First-principles data

Task: estimate the DFT-r2SCAN result for a neutral Ni-on-Cu antisite in CoNiCuSi (space group F-43m) (32-atom cell).
Answer: electronic density of states near the Fermi level (within about 0.4 eV) 0.531 states/eV per atom, spin polarization near the Fermi level -24.45 % and largest on-site spin moment 1.261 Bohr magnetons

Task: estimate the DFT-HSE06 result for the Cr8Rh (101) surface (space group I4/mmm) (film thickness 5.4 Å) (remark: doubtful: it includes the strain energy of another functional's geometry).
Answer: surface formation energy 3.35 J/m^2

Task: estimate the DFT-PBEsol result for the RhPtGe2 (010) surface (space group Pmn2_1) (film thickness 5.5 Å).
Answer: calculated energy gap 0.00 eV

Q: What does DFT-HSE06 give for the Fe4Pt3Ni (110) surface (space group P4/mmm) (film thickness 5.6 Å)?
A: The calculated energy gap is 0.00 eV.

Q: What does r2SCAN+D3(BJ) give for an Ir substitutional on Zn (Ir_Zn) in Cu2ZnGeTe4 (space group I-42m) (1 in every 5 substituted) (remark: doubtful)?
A: The substitutional energy is 1.90 eV.

Q: What does r2SCAN+rVV10 give for a neutral vacancy on the Co sublattice (V_Co) in CoGa5 (space group I4/mcm) (24-atom simulation cell)?
A: The electronic density of states near the Fermi level (within about 0.4 eV) is 0.328 states/eV per atom.

Task: estimate the DFT-HSE06 result for the Pb2SeTe (001) surface (space group I4_1/amd) (film thickness 9.4 Å).
Answer: conduction band minimum below the vacuum level 3.88 eV

Task: estimate the HSE06+D3 result for an ultrathin sheet of Mo4S5Se2Te (space group Pm) (3 layers thick).
Answer: calculated energy gap 1.06 eV